compound, space group, case, functional, remark, result
hafnium, No. 194, "interstitial C (Cᵢ) diffusion, direction of lowest diffusivity, approximately isotropic", PBEsol + harmonic transition-state theory on rescaled r2SCAN geometries and vibrations, the same calculation in r2SCAN missed its lab check on diffusivities, "common logarithm of the diffusion constant in m² s⁻¹ at 100 °C -42.9; common logarithm of the diffusion constant in m² s⁻¹ at 400 °C -26.4; common logarithm of the diffusion constant in m² s⁻¹ at 800 °C -18.7; activation energy for diffusion from the Arrhenius slope at 400 °C 2.75 eV; log10 D0 (D0 in m²/s, T = 400 °C) -5.8"
one helium atom introduced into the amorphous Ta₃₆Si₁₄N₅₀ structure, -, "averaged over structural models, excluding tunneling", RPBE + harmonic transition-state theory on rescaled r2SCAN geometries and vibrations, "not checked against measurements; a cell of the glass isn't fully settled; the settled glass's own saddles weren't calculated, which makes the barrier unsure; the glass itself settled at a site, which makes this unsure; a most stable site has a host atom moved to another place, and a lower one may have been missed; for H in metallic glasses such barriers are mostly above the measured ones; a learned potential made the glass; may be off by several orders of magnitude", decadic logarithm of the 25 °C diffusion constant in m²/s -50.4; decadic logarithm of the 100 °C diffusion constant in m²/s -41.6; decadic logarithm of the 400 °C diffusion constant in m²/s -26.0
zirconium disilicide, No. 63, "interstitial P (Pᵢ) diffusion, P on the Si site with that atom kicked out in the ground state, along the fastest diffusion direction, [100]", r2SCAN+rVV10 + harmonic transition-state theory on rescaled r2SCAN geometries and vibrations, "not checked against measurements; one saddle of the network is mostly a move of host atoms, with an assumed prefactor; a lower path may have been missed; most of the impurity would be trapped at vacancies, so a measured diffusivity would be lower", "common logarithm of the diffusion constant in m² s⁻¹ at 100 °C -21.2; common logarithm of the diffusion constant in m² s⁻¹ at 400 °C -14.8; common logarithm of the diffusion constant in m² s⁻¹ at 800 °C -11.9; activation energy for diffusion from the Arrhenius slope at 400 °C 1.06 eV; log10 D0 (D0 in m²/s, T = 400 °C) -6.9"
rhenium, No. 194, "interstitial O (Oᵢ) diffusion, ∥ [001], fastest axis", r2SCAN + harmonic transition-state theory, this method missed its lab check on diffusivities; reaching this path from the most stable site may cost more, "common logarithm of the diffusion constant in m² s⁻¹ at 100 °C -23.0; common logarithm of the diffusion constant in m² s⁻¹ at 400 °C -15.6; common logarithm of the diffusion constant in m² s⁻¹ at 800 °C -12.2; activation energy for diffusion from the Arrhenius slope at 400 °C 1.23 eV; log10 D0 (D0 in m²/s, T = 400 °C) -6.4"
VN, P-6m2, "Cl migration by the interstitial mechanism, at rest Cl takes a site of N and pushes that atom out, in the fastest direction, along [001]", r2SCAN + harmonic transition-state theory, "not checked against measurements; the lowest interstitial has a host atom off its site, which may take a high barrier to reach; in the undisturbed crystal it would dissolve less, bind to vacancies much more strongly and perhaps move faster; the small cell strains the interstitial, raising its energy; the small cell strains the saddle, raising its energy; one saddle of the network is mostly a move of host atoms, with an assumed prefactor; a lower path may have been missed; most of the impurity would be trapped at vacancies, so a measured diffusivity would be lower", "common logarithm of the diffusion constant in m² s⁻¹ at 100 °C -76.2; common logarithm of the diffusion constant in m² s⁻¹ at 400 °C -45.4; common logarithm of the diffusion constant in m² s⁻¹ at 800 °C -31.0; activation energy for diffusion from the Arrhenius slope at 400 °C 5.15 eV; log10 D0 (D0 in m²/s, T = 400 °C) -6.8"
rhodium silicide, No. 62, "interstitial He (Heᵢ) diffusion, kick-out path with He replacing lattice Si, fastest axis [010]", r2SCAN + harmonic transition-state theory, not checked against measurements, "common logarithm of the diffusion constant in m² s⁻¹ at 100 °C -18.1; common logarithm of the diffusion constant in m² s⁻¹ at 400 °C -12.7; common logarithm of the diffusion constant in m² s⁻¹ at 800 °C -10.1; activation energy for diffusion from the Arrhenius slope at 400 °C 0.91 eV; log10 D0 (D0 in m²/s, T = 400 °C) -5.9"
Ru, P63/mmc, "Ar migration by the interstitial mechanism, in the slowest direction, along [001]", PBEsol + harmonic transition-state theory on rescaled r2SCAN geometries and vibrations, "not checked against measurements; the small cell strains the interstitial, raising its energy; the small cell strains the saddle, raising its energy; most of the impurity would be trapped at vacancies, so a measured diffusivity would be lower", "common logarithm of the diffusion constant in m² s⁻¹ at 100 °C -21.0; common logarithm of the diffusion constant in m² s⁻¹ at 400 °C -14.3; common logarithm of the diffusion constant in m² s⁻¹ at 800 °C -11.3; activation energy for diffusion from the Arrhenius slope at 400 °C 1.10 eV; log10 D0 (D0 in m²/s, T = 400 °C) -6.1"
Ti, P63/mmc, "He migration by the interstitial mechanism, in the fastest direction, along [001]", PBEsol + harmonic transition-state theory on rescaled r2SCAN geometries and vibrations, not checked against measurements, "common logarithm of the diffusion constant in m² s⁻¹ at 100 °C -9.7; common logarithm of the diffusion constant in m² s⁻¹ at 400 °C -7.7; common logarithm of the diffusion constant in m² s⁻¹ at 800 °C -6.8; activation energy for diffusion from the Arrhenius slope at 400 °C 0.33 eV; log10 D0 (D0 in m²/s, T = 400 °C) -5.2"